DFT results

Task: estimate the r²SCAN result for Ag₄TiSc₅ in P4/mmm, tetragonal.
Answer: average Bader volume of Sc 12.7 Å³, average Bader volume of Ti 27.1 Å³ and average Bader volume of Ag 27.8 Å³

Q: What does r²SCAN give for Cu₄NiMg₅ in P4/mmm, tetragonal?
A: The mean net atomic charge of Mg from Bader analysis is 1.55 e, the mean net atomic charge of Ni from Bader analysis is -1.69 e and the mean net atomic charge of Cu from Bader analysis is -1.52 e.

Task: estimate the r2SCAN+U result for PuSrRb₂O₄ in P2/m, monoclinic.
Answer: largest magnetic moment from the spin density integrated over an atomic sphere 3.55 μ_B

Task: estimate the r²SCAN result for IrRh₂Co in Pmmm, orthorhombic.
Answer: E_f 0.0 eV/atom

Q: What does HSE give for Fe₂MnPb₈F₂₄ in P2₁/c, monoclinic?
A: The magnitude of the largest Mn magnetic moment within atomic spheres is 4.21 μ_B and the magnitude of the largest Fe magnetic moment within atomic spheres is 4.10 μ_B.

Q: What does r2SCAN+U give for MnCa₂SbO₆ in P2₁/m, monoclinic?
A: The shear modulus is 80.6 GPa, the Young's modulus (Y) is 205 GPa, the Poisson's coefficient ν is 0.27, the density is 4.97 g/cm^3, the bulk modulus B is 148 GPa and the universal anisotropic index is 0.35.

Task: estimate the r²SCAN result for Co₃Ca₄C₅ in P1̄, triclinic.
Answer: critical temperature for antiferromagnetic order 304 K, magnetic ordering temperature in the mean-field approximation 854 K, Curie–Weiss temperature 206 K, energy span of the magnon dispersion 616 meV, max. magnon speed 45 km/s and lowest spin-wave speed c_min 21 km/s

Q: What does r²SCAN give for ZnSr₂Ba₂ in I4/mmm, tetragonal?
A: The E_f is -0.1 eV/atom.